First-principles data

Ca₃Ga₂Sn₂SiO₁₂ (space group I4₁/acd, No. 142) by DFT (r2SCAN) → mh (∥ ab) 4.9 m_0, mh* along c 2.0 m_0
KScP₂Se₇ (space group C2, No. 5) by r2SCAN+rVV10 → [101] hole mass 0.52 m_0, effective hole mass parallel to b 3.2 m_0, hole eff. mass (19° from [101̄]) 5.8 m_0
AgCuCdGeSe₄ (space group I4̄, No. 82) by r2SCAN+rVV10 → mh (∥ ab) 0.68 m_0, mh* along c 0.64 m_0
CoAu₃(NH₃)₆(CN)₆·2H₂O (space group P1̄, No. 2) by r2SCAN+rVV10 → hole eff. mass (10° from [110]) 2.0 m_0, hole eff. mass (5° from [11̄0]) 3.5 m_0
Y₂BeO₄ (space group Pnma, No. 62) by DFT (r2SCAN) → mh* along c 1.4 m_0, effective hole mass parallel to b 5.0 m_0, hole mass along the a-axis 5.1 m_0
FrLi₃Cl₄ (space group Cmcm, No. 63) by DFT (r2SCAN) → mh* along c 0.97 m_0, hole mass along the a-axis 1.2 m_0
C3H5N7O2 (space group Cc) by r2SCAN+rVV10 → hole band mass in a direction inclined at 2° to [100] 3.6 m_0, hole effective mass at 2° from the c* axis 15 m_0
Ba₅RhBr₅ (space group C2/m, No. 12) by r2SCAN+rVV10 → effective hole mass parallel to b 0.52 m_0, hole eff. mass (22° from [101]) 1.0 m_0, hole eff. mass (6° from [101̄]) 6.6 m_0
Ba3CuPu2O9 (space group C2/m) by DFT (r2SCAN) → effective hole mass along the ab-plane normal 3.3 m_0, effective hole mass parallel to b 7.3 m_0, hole mass along the a-axis 26 m_0
zero-dimensional perovskite tetracesium lead hexabromide by r2SCAN+rVV10 → mh (∥ ab) 6.0 m_0, mh* along c 12 m_0
Ac₂CdN₂Br₂ (space group C2/m, No. 12) by r2SCAN+rVV10 → hole band mass in a direction inclined at 7° to [100] 1.4 m_0, effective hole mass parallel to b 1.9 m_0, hole effective mass at 7° from the c* axis 12 m_0
barysilite Pb₈MnSi₆O₂₁ by r2SCAN+U → mh (∥ ab) 15 m_0, mh* along c 11 m_0
CaAgScS₃ (space group P2₁/m, No. 11) by DFT (r2SCAN) → effective hole mass parallel to b 0.28 m_0, hole band mass in a direction inclined at 9° to [100] 1.2 m_0, hole effective mass at 9° from the c* axis 2.6 m_0
BaPb₂O₂S (space group P2₁/m, No. 11) by r2SCAN+rVV10 → hole band mass in a direction inclined at 3° to [100] 0.59 m_0, hole effective mass at 3° from the c* axis 1.4 m_0, effective hole mass parallel to b 2.7 m_0
RaZnAm₂O₅ (space group I4/mcm, No. 140) by DFT (r2SCAN) → mh (∥ ab) 1.6 m_0, mh* along c 18 m_0
SrCaO₂ (space group I4₁/amd, No. 141) by DFT (r2SCAN) → mh (∥ ab) 1.1 m_0, mh* along c 4.3 m_0
SrHoAgTe3 (space group P21/m) by r2SCAN+rVV10 → effective hole mass parallel to b 0.23 m_0, effective hole mass along a direction tilted 16° from the normal to the b–c plane 1.1 m_0, hole mass 16° off the c-axis 3.6 m_0
BaIn₂SnBr₆ (space group R3, No. 146) by r2SCAN+rVV10 → mh (∥ ab) 1.8 m_0, mh* along c 2.3 m_0
PbCd₂HfO₆ (space group R3, No. 146) by DFT (r2SCAN) → mh (∥ ab) 3.0 m_0, mh* along c 5.2 m_0
RaMn₂Sb₂ (space group I4/mmm, No. 139) by r2SCAN+rVV10 → mh (∥ ab) 1.8 m_0, mh* along c 0.41 m_0
CoFeF6 (space group P-1) by r2SCAN+U → [11̄1̄] hole mass 3.6 m_0, hole band mass in a direction inclined at 11° to [100] 16 m_0, hole eff. mass (12° from [011̄]) 22 m_0
strontium magnesium tantalate (space group P3̄m1, No. 164) by DFT (r2SCAN) → mh (∥ ab) 1.9 m_0, mh* along c 1.9 m_0
C₁₅H₁₄N₂O₂ (space group P1̄, No. 2) by r2SCAN+rVV10 → hole eff. mass (11° from [111̄]) 4.9 m_0, hole mass mh at 20° off the b-axis 13 m_0
BaIn₂As₂O₇ (space group R32, No. 155) by DFT (r2SCAN) → mh (∥ ab) 6.5 m_0, mh* along c 3.9 m_0
mitscherlichite (K₂CuCl₄·2H₂O) by DFT (r2SCAN) → mh (∥ ab) 3.2 m_0, mh* along c 5.2 m_0
C₁₅H₁₄BrN (space group Cc, No. 9) by r2SCAN+rVV10 → effective hole mass parallel to b 1.6 m_0, hole band mass in a direction inclined at 24° to [100] 6.1 m_0, hole eff. mass (2° from [101]) 16 m_0
PaHCl6 (space group P-1) by r2SCAN+rVV10 → hole eff. mass (27° from [11̄1̄]) 2.1 m_0, hole eff. mass (18° from [11̄1]) 4.5 m_0, hole eff. mass (10° from [110]) 20 m_0
Fr3Ag3As2 (space group R-3m) by r2SCAN+rVV10 → mh (∥ ab) 1.3 m_0, mh* along c 1.2 m_0
Pr₂Te₄O₁₁ (space group C2/c, No. 15) by DFT (r2SCAN) → effective hole mass along the ab-plane normal 1.1 m_0, effective hole mass parallel to b 2.8 m_0, hole mass along the a-axis 4.9 m_0
Na5Fe3F14 (space group P4/mnc) by r2SCAN+U → mh* along c 40 m_0
LaAgGeTe₃ (space group P2₁/m, No. 11) by r2SCAN+rVV10 → effective hole mass parallel to b 0.39 m_0, hole mass 19° off the c-axis 0.61 m_0, effective hole mass along a direction tilted 19° from the normal to the b–c plane 0.91 m_0
α-beryllium iodide by r2SCAN+rVV10 → hole mass along the a-axis 1.5 m_0, mh* along c 2.2 m_0, effective hole mass parallel to b 2.4 m_0